Computed values

compound; symmetry; case; theory; shortest defect bond length d_H-Hf from a single-k-point calculation in the 96-site supercell [angstrom]
HfO2; Pca21; Al on Hf's site next to interstitial H, charge -2, C1 symmetry; RPBE at r2SCAN's lattice; 1.976